CoCu (P63/mmc, no. 194), Fe-on-Cu substitution, 1 out of 18 / DFT (PBEsol) / unit cell dimension a: 2.460 Å / length of lattice vector c: 8.280 Å / doped-site bond distance d_avg, averaged over the 12 nearest neighbours: 2.476 Å / relative change in volume per atom: -0.055 %
RuNiGeSi (P21, no. 4) / DFT (PBE) / unit cell dimension a: 4.681 Å / lattice parameter b: 4.682 Å / length of lattice vector c: 4.765 Å / calculated density: 8.284 g/cm³ / mean nearest-neighbour (NN) spacing: 2.419 Å / cell angle beta (conventional cell): 90.37 degrees
La3YAs4 (I4/mmm) / DFT (LDA) / unit cell dimension a: 5.991 Å / length of lattice vector c: 11.95 Å
CdHg4Se4Te (Imm2, no. 44), Sb-on-Hg substitution (site 4 of 4), 1 out of 12 / DFT (PBE) / unit cell dimension a: 4.515 Å / lattice parameter b: 4.536 Å / length of lattice vector c: 31.63 Å / doped-site bond distance d_avg, averaged over the 4 nearest neighbours: 2.814 Å / relative change in volume per atom: 2.199 %